{"formula": "gaseous Ti(NEt2)2", "case": "name: bis(diethylamido)titanium", "xc": "binary-encounter-Bethe (BEB) theory on Hartree-Fock orbitals with an ωB97M-V threshold", "remark": "not checked against measurements; Hartree-Fock's electronic state may differ from DFT's", "σ_ion (total, electron impact, 8 eV) [Å²]": 0.417, "σ_ion (total, electron impact, 10 eV) [Å²]": 1.12, "σ_ion (total, electron impact, 12 eV) [Å²]": 2.11, "σ_ion (total, electron impact, 15 eV) [Å²]": 4.66, "σ_ion (total, electron impact, 20 eV) [Å²]": 11.0, "σ_ion (total, electron impact, 30 eV) [Å²]": 20.4}
{"formula": "methylated amorphous SiO2 (a model of SiOCH), with 2.8 Si-CH3 and 1.4 OH per nm²", "case": "reaction AcOH → OAc* + H* (by O-H scission, opening one of the surface's Si-O bonds; AcOH = acetic acid), 1.45 nm² cell", "xc": "r2SCAN+rVV10", "remark": "not checked against measurements; one patch of a glass that a learned potential made; the slab may have a lower form", "ΔE_rxn (separated reactants → adsorbed products) [eV]": -0.05}
{"formula": "loss of O⁻ from WO₂F₂ on gas-phase electron attachment to leave neutral WOF₂", "xc": "ωB97M-V//ωB97X-D3(BJ)", "remark": "not checked against measurements", "reaction threshold energy from thermochemistry at 0 K [eV]": 5.38}
{"formula": "IGZO", "sg": "P2/m, monoclinic", "case": "chromium atom occupying a gallium lattice site (Cr_Ga), Ga and Zn ordered in rows, charge 0, spin 3/2, about Cs symmetry, nucleus: In with 6 O at 2.16 to 2.25 Å, 3.67 Å from the atom with the most spin", "xc": "HSE", "quadrupolar coupling constant C_Q of ¹¹⁵In [MHz]": 208, "EFG asymmetry parameter η": 0.52, "Voronoi atomic spin population ρ [electrons]": 0.002, "s-orbital spin population in the atom's PAW sphere [electrons]": 0.001, "spin-up minus spin-down p occupation in the atom's PAW sphere [electrons]": 0.001}
{"formula": "reaction cyclo[C(CH2CH3)CH2CHCHCHCH]* → PhEt* + H* on Mo(111)", "case": "PhEt: ethylbenzene", "xc": "rev-vdW-DF2", "remark": "this method missed its lab check", "intrinsic activation energy of the surface step, from the adsorbed reactant [eV]": 0.32}
{"formula": "Ge(110) surface with each topmost Ge atom bonded to one H atom", "case": "etch step (*Ge)(*GeH)GeF2 + HF(g) → (*Ge)GeF3 + *GeH2 (HF breaking the Ge-Ge chain bond; once the site has reacted with 1 HF), lateral cell size: 1.36 nm²", "xc": "r2SCAN+rVV10", "vibrational zero-point correction to ΔE‡ with respect to the pre-reaction adsorption complex [eV]": -0.14, "zero-point energy difference, transition state minus isolated reactants [eV]": -0.07, "zero-point energy correction to the adsorption energy prior to reaction [eV]": 0.07, "ZPE correction to the reaction energy (separated reactants → product) [eV]": 0.03}
{"formula": "clean Cu(111)", "case": "reaction Si(nPr)(OMe)3 → C6H15O3Si* + H* (by C-H scission; Si(nPr)(OMe)3 = trimethoxy(propyl)silane), 1.48 nm² periodic slab, gas held at 10 Pa", "xc": "transition-state theory on optB88-vdW//r2SCAN+rVV10", "remark": "r2SCAN+rVV10 missed its lab check on sticking probabilities; assumes that the H is carried off; with estimated vibrations", "common logarithm of the net per-site reaction rate in s⁻¹ at 150 °C, competition from other reactions ignored": -6.9, "common logarithm of the net per-site reaction rate in s⁻¹ at 250 °C, competition from other reactions ignored": -6.1, "common logarithm of the net per-site reaction rate in s⁻¹ at 350 °C, competition from other reactions ignored": -5.5, "common logarithm of the net per-site reaction rate in s⁻¹ at 450 °C, competition from other reactions ignored": -5.0}
{"formula": "TiN (100), bare", "case": "bis(cyclopentadienyl)dihydridomolybdenum adsorbed on a full inhibitor layer of acetylacetone (enol) (bound by Hacac → C5H7O2* + ½ H2; 3.4 per nm²), 1.78 nm² periodic slab model", "xc": "r2SCAN+rVV10", "shortest H(molecule)–H(inhibitor) distance [Å]": 2.24, "height of the precursor's Mo relative to the undisturbed layer's topmost non-H atom [Å]": 3.6, "net Bader charge on the adsorbed molecule [e]": 0.00}